{"compound": "Si(100)-(2×1), with one Br on each dimer atom", "system": "recoil ejection of Br from the surface, kick along the outward normal to the Br atom, which has 1 Br-Si bond to the surface and is outermost, 1.18 nm² cell at 0 K", "method": "r2SCAN molecular dynamics", "remark": "this method missed its lab check on differences between elements' cohesive energies", "recoil energy threshold [eV]": 4.78, "ratio of threshold recoil energy to frozen-atom removal energy": 1.35}